Compound	Space group	Method	Result
Ti2PtAl	Immm	r²SCAN	absolute local spin moment on Ti including SOC 0.64 μ_B
monoclinic Tl4CoBr6	Cc, no. 9	r2SCAN+U+rVV10	absolute local spin moment on Co including SOC 2.57 μ_B; total spin magnetic moment with spin-orbit coupling 3.00 μB per formula unit
HfTi2Zn3	P4/mmm	r²SCAN	absolute local spin moment on Ti including SOC 0.28 μ_B
rhombohedral Fe6IrGa	R-3m, no. 166	r²SCAN	absolute local spin moment on Ir including SOC 0.91 μ_B; total spin magnetic moment with spin-orbit coupling 17.43 μB per formula unit
tetragonal CaMn4Sn6	I-42m, no. 121	r²SCAN	absolute local spin moment on Mn including SOC 3.35 μ_B
monoclinic Rb2LiCrI6	C2/m, no. 12	r2SCAN+U+rVV10	absolute local spin moment on Cr including SOC 3.22 μ_B
TaV2Pt	P42/mmc	r²SCAN	absolute local spin moment on V including SOC 1.08 μ_B
monoclinic Mn3Am2Sb4S12	C2/m, no. 12	r²SCAN	absolute local spin moment on Mn including SOC 4.15 μ_B; absolute local spin moment on Am including SOC 5.93 μ_B
TlZn2PuCl8	R-3	r2SCAN+U	absolute local spin moment on Pu including SOC 4.57 μ_B; total spin magnetic moment with spin-orbit coupling 4.86 μB per formula unit
rhombohedral VSb3(PO4)6	R3, no. 146	r2SCAN+U	absolute local spin moment on V including SOC 1.56 μ_B; total spin magnetic moment with spin-orbit coupling 2.00 μB per formula unit
Rh2HfIn	Fm-3m	r²SCAN	absolute local spin moment on Rh including SOC 0.16 μ_B; total spin magnetic moment with spin-orbit coupling 0.34 μB per formula unit
Hf2CoGa	P21/m	r²SCAN	absolute local spin moment on Co including SOC 0.91 μ_B
orthorhombic YbNiC2	Amm2, no. 38	r²SCAN	absolute local spin moment on Yb including SOC 0.22 μ_B; total spin magnetic moment with spin-orbit coupling 0.23 μB per formula unit
triclinic TcHICl6	P1, no. 1	r2SCAN+rVV10	absolute local spin moment on Tc including SOC 1.86 μ_B
triclinic CaCrAmO4	P-1, no. 2	r2SCAN+U	absolute local spin moment on Cr including SOC 2.31 μ_B; absolute local spin moment on Am including SOC 5.14 μ_B
monoclinic Tl2NiCl2F2	C2/m, no. 12	r2SCAN+U+rVV10	absolute local spin moment on Ni including SOC 1.67 μ_B